Simulation summary

With DFT (r2SCAN), we obtain for rock-salt ScSe (-0.75% equibiaxial strain in (110)) (remark: without LO-TO splitting) a top zone-centre optical mode of 250 cm-1. Calculations on CaLa2Cu in R-3m with hybrid DFT (HSE06) (remark: without LO-TO splitting) yield a top zone-centre optical mode of 130 cm-1. Calculations on LiTiRhSn in F-43m with DFT-PBEsol (remark: without LO-TO splitting) yield a top zone-centre optical mode of 417 cm-1. With DFT (r2SCAN), we obtain for MgZnSi2Sb3P in P1 (+1.6% uniaxial strain along [001], other dimensions held) (remark: without LO-TO splitting) a top zone-centre optical mode of 412 cm-1. Calculations on CdSO4 in Cmcm with DFT-PBEsol (remark: without LO-TO splitting) yield a top zone-centre optical mode of 1117 cm-1. Calculations on La2SeF2Cl2 in R-3m (uniaxial [1-100] strain of -1.2%) with PET-MAD-S 1.6+D3(BJ) (machine-learned potential) (remark: without LO-TO splitting) yield a top zone-centre optical mode of 317 cm-1. With PET-OMat-S+D3(BJ) (machine-learned potential), we obtain for InGa5P5As in P3m1 (remark: without LO-TO splitting) a top zone-centre optical mode of 383 cm-1. With SevenNet-l3i5 (machine-learned potential), we obtain for Cr3B4 in Immm (remark: without LO-TO splitting) a top zone-centre optical mode of 911 cm-1. Calculations on Al6WO12 in R-3 (under an applied pressure of 4 GPa) with DFT (r2SCAN) (remark: without LO-TO splitting) yield a top zone-centre optical mode of 915 cm-1. Calculations on Au2Al2SeS3 in C2 (on the lattice of Ag2Al2SeS3) with HISS (remark: without LO-TO splitting) yield a top zone-centre optical mode of 449 cm-1. Calculations on Al4BNAs4 in R3m with PET-OMat-S (machine-learned potential) (remark: without LO-TO splitting) yield a top zone-centre optical mode of 674 cm-1. Calculations on CaMgSi in F-43m with PET-OMAD-S (machine-learned potential) (remark: without LO-TO splitting) yield a top zone-centre optical mode of 267 cm-1. With PET-MAD-S 1.6 (machine-learned potential), we obtain for BaCd2AuZn in I4mm (remark: without LO-TO splitting) a top zone-centre optical mode of 153 cm-1. With DFT (r2SCAN), we obtain for CrB-type YCo in Cmcm (remark: without LO-TO splitting) a top zone-centre optical mode of 274 cm-1. With hybrid DFT (HSE06), we obtain for Sc3InAlN5 in Imm2 (remark: without LO-TO splitting) a top zone-centre optical mode of 710 cm-1. Calculations on Ag3BiS4 in I-42m with DFT (r2SCAN) (remark: without LO-TO splitting) yield a top zone-centre optical mode of 260 cm-1. Calculations on ZrRh2 in P63/mmc with hybrid DFT (HSE06) (remark: without LO-TO splitting) yield a top zone-centre optical mode of 212 cm-1. Calculations on BaSrLa2Pt8 in Immm (at the lattice parameters of BaSrLa2Au8) with PET-MAD-S 1.6 (machine-learned potential) (remark: without LO-TO splitting) yield a top zone-centre optical mode of 131 cm-1. Calculations on Cs2Pd3Se4 in Fmmm with DFT (r2SCAN) (remark: without LO-TO splitting) yield a top zone-centre optical mode of 244 cm-1. With DFT-PBEsol, we obtain for MgIn2SnN4 in I-42m (on the lattice of MgGa2SnN4) (remark: without LO-TO splitting) a top zone-centre optical mode of 737 cm-1. Calculations on Ag10PtAu in Fmmm (+3% equibiaxial strain in (100)) with EAM (force field) (remark: without LO-TO splitting) yield a top zone-centre optical mode of 185 cm-1. With DFT (LDA), we obtain for gamma-GaSe (uniaxial [11-20] strain of +1.6%) (remark: without LO-TO splitting) a top zone-centre optical mode of 307 cm-1. When unstrained GaSe (γ, R3m) is measured, the highest zone-centre phonon is 307.4 cm⁻¹ (single crystal, 298 K, A1 mode, Raman scattering). Calculations on CrIr3 in Pm-3m (+1.5% biaxial strain in the (110) plane, other dimensions held) with PET-OMat-S (machine-learned potential) (remark: without LO-TO splitting) yield a top zone-centre optical mode of 168 cm-1. Calculations on PtCu2Zn3 in P4/mmm (on the lattice of PtAu2Zn3) with DFT-PBEsol (remark: without LO-TO splitting) yield a top zone-centre optical mode of 157 cm-1.